Computed values

IrCo, slab cut parallel to the (010) plane, ~8 Å slab cut parallel to {0001} of the hexagonal parent structure, with Ru occupying the outermost Co sites by HSE06 (remark: doubtful) → magnetic moment 0.58 μB per atom